Calculated properties

Calculations on V8NiPd (Cmmm) with hybrid DFT (HSE06) yield a calculated bandgap energy of 0.00 eV.
Calculations on Ti3VC2As2 (P3m1) (on the lattice of Ti3VC2Sb2) with DFT-PBEsol yield a calculated bandgap energy of 0.00 eV.